fluorinated monoclinic HfO2(-111), with 18.3 F per nm², surface Hf atom (bonded to 3 O and 4 F, and to Cl of the adsorbate; 2.0 Å below the adsorbate-free surface's top heavy atom) beside intact adsorbed ZrCl4, coverage 0.76 per nm²
functional: PBEsol ΔSCF on r2SCAN+rVV10 geometries
remark: its lab check passed, but had no case like this; the surface is metastable, as it has a lower form; partly dissociated, with a bond stretched by over 18%; less sure, as electrons probably drifted into a level that the hole pulls down; less sure for a transition metal in a compound
Hf 4f7/2 BE shift from the substrate signal: 0.93 eV